First-principles data

tetragonal ordered LiCl0.5I0.5 in I-42d, tetragonal, +3% (001) biaxial strain, out-of-plane dimension fixed / PBE0 / calculated direct gap Eg,dir 6.019 eV
NaAgGa2Te4 in I-4, -2.25% biaxial strain in the (001) plane / MN15-L / calculated direct gap Eg,dir 1.429 eV
AlB4N5 in R3m, -0.5% biaxial strain in the (0001) plane / GFN1-xTB (tight binding) / calculated direct gap Eg,dir 0.965 eV
YGaAl3N5 in Imm2 / TASK / calculated direct gap Eg,dir 3.295 eV
monoclinic CaV2O6 (calcium metavanadate) in C2/m, monoclinic / DD-PBE0+SOC / calculated direct gap Eg,dir 5.605 eV
RbCdIrH6 in F-43m / HSE06 / calculated direct gap Eg,dir 3.984 eV
In4Se3S in R3m, +0.5% uniaxial strain along [11-20] / RS-DDH / calculated direct gap Eg,dir 1.264 eV
rhombohedral BiAuS2 in R-3m, rhombohedral, +1.5% (0001) biaxial strain, out-of-plane dimension fixed / GW (G0W0@HSE06) / calculated direct gap Eg,dir 2.233 eV
hexagonal TiGe2C3 in P63mc, hexagonal, using the TiSi2C3 cell parameters / GLLB-SC / calculated direct gap Eg,dir 2.535 eV
rhombohedral ordered GaP0.4As0.4Sb0.2 in R3m, rhombohedral, +1% (10-10) biaxial strain, out-of-plane dimension fixed / PBEsol0+SOC / calculated direct gap Eg,dir 0.878 eV / E_strain 2.706 meV atom⁻¹ / mean in-plane stress σ∥ (positive = tensile) 1.888 GPa
trigonal CaSr2O3 in P-3m1, trigonal / LDA / calculated direct gap Eg,dir 3.354 eV
rutile germanium dioxide, +2% (110) biaxial strain, out-of-plane dimension fixed / PBEsol / calculated direct gap Eg,dir 1.021 eV; vs experimental value: unstrained GeO2 (rutile, P42/mnm): band gap = 4.68 eV
tetragonal CrCu2S4 in P-42m, tetragonal, (001) biaxial strain, ε = +2% / SCAN0 / calculated direct gap Eg,dir 2.249 eV
monoclinic In2BaTeSe3 in C2, monoclinic, (100) biaxial strain, ε = -2% / HSE06 / calculated direct gap Eg,dir 2.582 eV
Sn2Bi2Te5 in P-3m1 / B3LYP / calculated direct gap Eg,dir 1.165 eV
tetragonal LiInSe2 (lithium indium diselenide) in I41/amd, tetragonal / LDA / calculated direct gap Eg,dir 0.938 eV; vs experimental value: LiInSe2 (Pna21): band gap = 2.85 eV